Calculated properties

DD-r²SCAN predicts that substitutional C on the La site (C_La) in A-type lanthanum(III) oxide (net spin 2 μB at charge -3 and 1 μB at charge -4) (remark: the same atoms are lower as another defect; such values missed their lab check) has a classical (Franck-Condon) emission energy for radiative electron capture at charge -3 of 0.14 eV and an optical ionization energy (vertical) for electron detrapping from charge -4 of 2.25 eV.
r²SCAN+rVV10 gives the etch step (*C)3Si• + SF6(g) → (*C)3SiF + SF5(g) (the dangling bond taking F from SF6) on (0001) face of 4H-SiC with one hydrogen atom bonded to every surface silicon atom (0.98 nm² cell) (remark: on the hexagonally stacked one of this polytype's two terraces) a newly formed Si–F bond distance in the product state of 1.61 Å.
PBEsol on r²SCAN geometries gives substitutional Ca on the Nb site (Ca_Nb) in niobium(III) nitride (P6̄m2) (rich limits set by the pure elements or spontaneous vacancies, ignoring other compounds) (remark: not checked against measurements; a structure wasn't relaxed in its final electronic state) a defect formation energy of dissolved Ca, Nb-rich chemical potentials, bulk Ca reference of 2.49 eV and a defect formation energy of dissolved Ca, N-rich chemical potentials, bulk Ca reference of -0.18 eV.
ωB97M-V//ωB97X-D3(BJ) predicts that the reactant complex of the gas-phase abstraction Ru(PhEt)(chd) + F → Ru(cyclo[C(CHCH3)CHCHCHCHCH])(chd) + HF (doublet; PhEt: ethylbenzene, chd: 1,3-cyclohexadiene) (remark: not checked against measurements) has a ΔH(298 K) relative to separated reactants of -240.8 kJ mol⁻¹.
r2SCAN gives substitutional N on an O site near the amorphous HfO₂/amorphous InGaZn₄O₇ interface (4.0 Å into the amorphous InGaZn4O7 from interface 2, at a site bonded to 1 Ga + 2 Zn) (remark: one site in one model; a metastable level in HSE06; the glass itself may hold the carrier; includes a wider rearrangement of the stack; not converged with the cell's size; the same calculation in HSE06 missed its lab check) a (+4/+3) charge transition level above the a-InGaZn₄O₇ VBM of 0.67 eV.
optB88-vdW//rev-vdW-DF2 predicts that the reaction Zr(CH3)CpCl2* + H* → ZrCpCl2* + CH4* on Al-terminated D023-ZrAl3(110) (remark: the same calculation in rev-vdW-DF2 missed its lab check) has a transition-state energy relative to the separately adsorbed reactants of 0.83 eV.
r2SCAN predicts that an O atom (neighbours Zn at 1.86 Å (which has 2 O), Zn at 2.01 Å (4 O), Zn at 2.01 Å (4 O), In at 2.15 Å (5 O); 3.23 Å from the defect) at interstitial H (charge -1; as H on metal; nearest metals Zn at 1.7 Å, Zn at 1.7 Å, Zn at 1.9 Å, Zn at 3.1 Å and Zn at 3.2 Å) in In-Zn-O in the amorphous phase (In:Zn at. ratio 1:5) (remark: not checked against measurements; a learned potential made the glass; usually not the lowest form at this charge; without the cell's charged background, about 0.2 eV higher per unit of positive charge; with the core hole its sign may differ) has an initial-state O 1s core-level shift (CLS) from the mean O binding energy in the defect-free film of 0.47 eV and an initial-state oxygen 1s core-electron binding energy minus that of the same atom without the defect of 0.46 eV.
r²SCAN+rVV10 gives the band of the Si-O stretch of O bonded to Hf and Si (mixed with the Hf-O stretch of O bonded to Hf and Si; one mode per cell) at the reacting site after the step O-HfCl3* + O → O-HfOCl2* + Cl (earlier: HfCl4 binds at O-H and loses Cl as HCl) on α-cristobalite SiO2(101) with 4.9 single silanols per nm² (1.6 nm² cell) (remark: such values missed their lab check in r2SCAN+rVV10; the product may have lower forms) a harmonic frequency ω of 1015 cm^-1 and a harmonic frequency with H replaced by D of 1020 cm^-1.
r2SCAN gives Tm-doped polar orthorhombic ZrO₂ (Pca2₁) with Tm on 6.25% of cation sites and charge-compensating vacancies on 1.56% of O sites (stress-free, one quasi-random Zr30Tm2O63 cell, uniform polarization reversal through the tetragonal structure) (remark: the same calculation in r2SCAN+rVV10 missed its lab check; real films switch at far lower fields) an intrinsic Ec from the steepest slope of the path (forward) of 7.6 MV/cm and an intrinsic coercive field for backward switching, from the steepest slope of the energy path of 6.2 MV/cm.
r²SCAN+rVV10 predicts that the band of the Ti-O stretch of OH bonded to Ti (the lower in wavenumber of 2 such; 3 modes per cell) on anatase TiO₂(001) with a terminal OH density of 4.7 nm⁻² (1.3 nm² cell) (remark: such values missed their lab check in r2SCAN+rVV10; the real surface's full reconstruction is left out) has a lower end of the band's harmonic frequency range of 645 cm^-1 and a highest harmonic frequency in the band of 658 cm^-1.
HSE06 on r²SCAN geometries predicts that an O atom (bonded to 2 Ga and 2 Zn at 1.87 to 2.21 Å) in Ga-Zn-O in the amorphous phase (Ga:Zn at. ratio 1:5) (defect-free, quenched sample 6) (remark: such values missed their lab check; a learned potential made the glass) has a ¹⁷O C_Q of -2.03 MHz.
rev-vdW-DF2 gives adsorbed Al(C₂H₅)₃ on CoAl(110) (mixed Al/Co termination, C₂H₅ precoverage 4.4 nm⁻²) (0.91 nm² cell) (remark: an adsorbed state may be short-lived; it may split as it lands) a net Bader charge of the adsorbate of -0.01 e, an adsorbate-induced work function change of 0.15 eV and a highest adsorbate normal-mode frequency (harmonic approximation) of 2995 cm^-1.
binary-encounter-Bethe (BEB) theory on G0W0 levels//ωB97X-D3(BJ) gives gaseous Ta(OEt) (name: ethoxotantalum) (remark: not checked against measurements) a total electron impact ionisation cross-section at 8 eV of 1.15 Å², a total electron impact ionisation cross-section at 10 eV of 2.76 Å², a total electron impact ionisation cross-section at 12 eV of 4.06 Å², a total electron impact ionisation cross-section at 15 eV of 5.97 Å², a total electron impact ionisation cross-section at 20 eV of 8.89 Å² and a total electron impact ionisation cross-section at 30 eV of 12.5 Å².
PBEsol on r²SCAN+rVV10 geometries predicts that NaCl-type MgO supercell (16 f.u.) with 2 Ga substituting for Mg and 1 Mg vacancy (lowest arrangement found, stress-free, space group I4/mmm, pseudocubic axes a ≤ b ≤ c) (remark: not checked against measurements) has an average BEC of Mg along a of 1.99 e, a mean magnesium dynamical effective charge along the b axis of 1.99 e, a mean Mg Born charge Z* parallel to the c axis of 1.95 e, an average BEC of Ga along a of 2.83 e, a mean gallium dynamical effective charge along the b axis of 2.83 e and a mean Ga Born charge Z* parallel to the c axis of 3.43 e.
DD-PBE0 on HSE06 geometries gives the N-C pair (N_O–C_O) in monoclinic zirconium oxide (charge +2, spin 1/2, on the O site with 3 Zr at a mean 2.09 Å and the O site with 3 Zr at a mean 2.09 Å, about C1 symmetry, nucleus: O with 4 Zr at 2.12 to 2.37 Å, 3.53 Å from the atom with the most spin) an isotropic hyperfine interaction with the oxygen-17 nucleus of -5.08 MHz, an anisotropic part b of the ¹⁷O hyperfine interaction (A∥ = a_iso + 2b) of -1.57 MHz, an eQV_zz/h at the ¹⁷O nucleus of -0.58 MHz and a net spin within the atom's Voronoi cell of 0.011 electrons.
rev-vdW-DF2 gives the reaction Hf(N(CH3)2)4(NH2)* → Hf(N(CH3)2)4(NH)* + H* on Hf/N-terminated HfN(100) a nitrogen-hydrogen distance in the activated complex (bond being broken) of 1.46 Å, a magnitude of the imaginary frequency at the transition state in the rigid-slab approximation of 1408 cm^-1, a q_ads(TS), net Bader charge of -1.52 e and a zero-point energy correction to the forward activation energy of -0.20 eV.
r²SCAN+rVV10 predicts that GaN(101̄0) with 1.0 × 10¹⁴ OH cm⁻² replaced by Cl, starting from one OH per top Ga and one H per top N (0.99 nm² cell) has an initial mean Bader charge of surface Ga later bonded to 1 added Cl of 1.75 e, a mean Bader charge of surface Ga bonded to 1 added Cl, after modification of 1.68 e, a mean Ga–N back-bond length before modification, for back bonds that stay intact, surface Ga bonded to 1 of the added Cl of 1.946 Å and an avg. Ga-N back bond length, modified surface, intact bonds, surface Ga with 1 added Cl of 1.936 Å.
rev-vdW-DF2 gives Al(N(CH3)2)3 adsorbed on Al-terminated RuAl(100) precovered with 22.3 Ru per nm² (1.61 nm² cell) (remark: this method missed its lab check on clean surfaces; the program warned about an electronic state; the search may have missed a lower arrangement of the layer) an Ead (negative = bound) of -4.54 eV and an adsorption energy relative to that on the clean surface (positive = destabilized) of -1.58 eV.
r²SCAN+rVV10 predicts that Pca2₁ Hf₀.₅Zr₀.₅O₂ ((011) film at -3% biaxial strain, one quasi-random Hf16Zr16O64 cell, uniform polarization reversal with oxygen crossing the cation planes, through Pbcm) (remark: this method missed its lab check; real films switch at far lower fields) has an intrinsic Ec from the steepest slope of the path (forward) of 16.9 MV/cm and an intrinsic coercive field for backward switching, from the steepest slope of the energy path of 17.6 MV/cm.
r²SCAN+rVV10 gives the reaction SiH3CH3(g) → SiH3* + CH3* (dissociative adsorption; SiH3 goes to the Sn atom and CH3 to the Ge atom) at the two atoms of one dimer (bare Ge and bare Sn) on otherwise H-saturated Ge(001)(2×1) (2.56 nm² cell) (remark: the saddle covers only part of the step) a zero-point vibrational energy (ZPVE) correction to the barrier height, measured from the adsorbed state of 0.00 eV and a ZPE correction to the apparent activation barrier, measured from the separated reactants of 0.02 eV.
r²SCAN+rVV10 on r²SCAN geometries gives the recoil ejection of Ru from the surface of bare Ru(101̄0) slab (kick along the outward normal to the Ru atom, which has 8 Ru-Ru bonds to the surface and is outermost, 0.92 nm² cell at 0 K) (remark: the same calculation in r2SCAN missed its lab check on differences between elements' cohesive energies; r2SCAN probably overstates the slab's magnetism) a frozen-geometry removal energy E_rem of neutral Ru of 8.08 eV.
r²SCAN on HSE06 geometries predicts that substitutional Lu on the Hf site (Lu_Hf) in hafnium dioxide (Pca2₁) (charge +1, spin 1, about C1 symmetry, nucleus: Lu with 7 O at 2.13 to 2.39 Å, part of the defect, 2.35 Å from the atom with the most spin) (remark: a lower, rearranged state exists; the electron may be partly the host's own; the isotropic part lacks core polarization) has an isotropic ¹⁷⁵Lu hyperfine coupling a of -3.91 MHz and an anisotropic ¹⁷⁵Lu hyperfine constant b (A∥ = a + 2b) of 5.13 MHz.
r²SCAN with half a core hole predicts that an O atom (neighbours Ga at 2.03 Å (which has 6 O), Ga at 2.03 Å (5 O), In at 2.21 Å (6 O), In at 2.21 Å (6 O)) in In-Ga-O in the amorphous phase (In:Ga at. ratio 2:1) (defect-free, quenched sample 2, 1 eV broadening, energy scale calibrated to ZnO's measured peak) (remark: not checked against measurements; a learned potential made the glass) has a σ_peak (O K-edge absorption, 1st of 3 peaks) of 1.14 Mb, an O K-edge XANES peak height (absolute cross section, 2nd of 3 peaks) of 1.06 Mb and an oxygen K-edge X-ray absorption cross section at peak 3 of 3 of 1.10 Mb.
HSE06 on r²SCAN geometries predicts that an O atom (neighbours Ga at 1.91 Å (which has 3 O), In at 2.20 Å (6 O), In at 2.25 Å (6 O), In at 2.27 Å (6 O); 2.53 Å from the defect) at an O vacancy with one H 2.0 Å away (charge -1; as H on metal; the missing O was bonded to 3 In and 1 Ga; the metals nearest to the vacant site are Ga at 1.8 Å, In at 1.8 Å, In at 2.2 Å, In at 2.4 Å and Ga at 3.8 Å) in amorphous In-Ga-Zn oxide (In:Ga:Zn = 3:2:1) (remark: such values missed their lab check; a learned potential made the glass; it may ionize in a larger cell; metals trap two of the electrons, and in HSE06 such forms are almost never as stable as charge +1; the sign means little, as η is near 1) has a ¹⁷O C_Q of 1.77 MHz and an EFG asymmetry parameter η of 0.77.